According to ωB97M-V//ωB97X-D3(BJ), gaseous InHCl (name: chlorohydridoindium) has a In 5s share of the orbital emptied by vertical ionization of 32 %, a In 5p share of the orbital emptied by vertical ionization of 31 %, a H 1s share of the orbital emptied by vertical ionization of 17 %, a Cl 3p share of the orbital emptied by vertical ionization of 14 %, a share of the orbital emptied by vertical ionization that lies outside the free atoms' occupied shells of 7 % and a root-mean-square radius of the orbital emptied by vertical ionization of 1.9 Å. According to ωB97M-V//ωB97X-D3(BJ), gaseous InCl2(NMe3) (name: dichloro(trimethylamine)indium) has a In 5s share of the orbital emptied by vertical ionization of 39 %, a Cl 3p share of the orbital emptied by vertical ionization of 24 %, a In 5p share of the orbital emptied by vertical ionization of 22 %, a N 2p share of the orbital emptied by vertical ionization of 4 %, a share of the orbital emptied by vertical ionization that lies outside the free atoms' occupied shells of 6 % and a root-mean-square radius of the orbital emptied by vertical ionization of 2.0 Å. According to ωB97M-V//ωB97X-D3(BJ), gaseous InCl(OH) (name: chloro(hydroxo)indium) has a In 5s share of the orbital emptied by vertical ionization of 44 %, a Cl 3p share of the orbital emptied by vertical ionization of 17 %, a O 2p share of the orbital emptied by vertical ionization of 17 %, a In 5p share of the orbital emptied by vertical ionization of 15 %, a share of the orbital emptied by vertical ionization that lies outside the free atoms' occupied shells of 6 % and a root-mean-square radius of the orbital emptied by vertical ionization of 1.9 Å.